Calculated properties

The Ta_Hf–V_O pair in Hf1 O4 Zr1 in #7 (polar orthorhombic phase, Hf and Zr in alternate (001) planes, charge -2, spin 1/2, on the O site with 1 Hf and 2 Zr at a mean 2.11 Å, about C1 symmetry, nucleus: Zr with 6 O at 2.16 to 2.46 Å and 1 Ta at 2.83 Å, 2.83 Å from the atom with the most spin) was studied in r2SCAN on HSE06 geometries (remark: hardly checked against measurements for such a metal; the isotropic part lacks core polarization; in a test radical the isotropic part was over 25% off the all-electron value), where its b(⁹¹Zr) (axial hf coupling, A∥ = a + 2b) equals 4.09 MHz.

Ir_Zr in monoclinic ZrO2 (charge +1, spin 1, about C1 symmetry, nucleus: Zr with 7 O at 2.04 to 2.27 Å, 3.21 Å from the atom with the most spin) was studied in HSE06 hybrid DFT (remark: hardly checked against measurements for such a metal; the ground state is unsure; the isotropic part lacks core polarization), where its b(⁹¹Zr) (axial hf coupling, A∥ = a + 2b) equals -1.43 MHz.